Simulation summary

rock salt strontium oxide [Fm-3m], Ta on the Sr site, 1 in 16
functional: DFT-r2SCAN
remark: doubtful: the run may have ended in a false, metastable or unconverged electronic or spin state
substitution energy: 5.26 eV